Simulation summary

formula  system  method  remark  log₁₀ of the net reaction rate per surface site (s⁻¹) at 150 °C, side reactions ignored  log₁₀ of the net reaction rate per surface site (s⁻¹) at 250 °C, side reactions ignored  log₁₀ of the net reaction rate per surface site (s⁻¹) at 350 °C, side reactions ignored  log₁₀ of the net reaction rate per surface site (s⁻¹) at 450 °C, side reactions ignored
(101)-oriented α-cristobalite SiO2 capped with 4.9 NH2 per nm² of surface  reaction N-H* + HfCp(NMe2)3 → N-Hf(NMe2)3* + CpH (HfCp(NMe2)3 = (cyclopentadienyl)tris(dimethylamido)hafnium), 1.63 nm² cell, gas at 10 Pa  transition-state theory on r2SCAN+rVV10  this method missed its lab check on sticking probabilities; a higher saddle may lie on the way; a lower path may exist; the slab has a lower form; the surface is metastable, as it has a lower form; with estimated vibrations  -13.5  -11.7  -10.5  -9.6